According to DFT-LDA, a Ti_Y center in tetragonal Fe4Y3Si4 [I-42m] (substituted fraction x = 1/9) has a near-Fermi-level density of states (DOS, window half-width ≈ 0.4 eV) of 0.856 states/eV per atom.